DFT results

## a-SiO2 (4.1 OH/nm²), C atom (in a molecule with no bond to the surface; bonded to 2 H and 2 C; one of 2 alike) of intact adsorbed BuNH2, surface coverage 0.69 nm⁻²
PBEsol ΔSCF on r2SCAN+rVV10 geometries results
remark: not checked against measurements; one small patch, and a learned potential made the glass; the surface is metastable, as it has a lower form
core-level C 1s binding-energy shift (relative to C bonded to 2 H and 2 C in gaseous BuNH2, 1.52 and 1.52 Å from its heavy neighbours): -0.77 eV